Calculated properties

At the DFT (LDA) level, ordered In$_{0.6}$Ga$_{0.4}$As$_{0.6}$Sb$_{0.4}$(100) [Imm2] (8.6 Å thick) (remark: doubtful: it includes the strain energy of another functional's geometry) shows a specific surface energy of 0.56 J m-2.
According to HSEsol, CaTi2O4 [Cmcm] has an electronic DOS in a window of about ±0.4 eV centered on the Fermi energy of 0.080 states/eV per atom.
According to DFT-HSE06, SrMgAu [Pnma] has a theoretical bandgap energy of 0.00 eV.
According to rVV10, a sheet of ordered SnS$_{1.6}$Se$_{0.4}$ [C2/m] (2L) has a hole effective mass (harmonic mean over directions) of 0.471 m_0.
At the PET-OMat-S (machine-learned potential) level, Ga$_2$InAsSb$_2$ [Cm] shows a lowest optical phonon frequency at Γ (imaginary shown as negative) of 45.84 cm-1.
According to DFT-r2SCAN, a neutral vacant Au site (site 1 of 2) in Ca$_8$PdAu$_5$ intermetallic [I$\bar{4}$] (28-atom supercell) has an electronic DOS in a window of about ±0.4 eV centered on the Fermi energy of 0.537 states/eV per atom.
According to HISS, a (110) film of HfAuAg (about 8 Å thick) has a theoretical bandgap energy of 0.00 eV.
According to optB88-vdW, Se replacing Cl (site 2 of 3) in Na$_4$AgCl$_5$ (sodium silver chloride) [C2/m] (1/15 substitution) has a cell spin magnetic moment of 1 μB and a maximum local spin moment of 0.781 μB.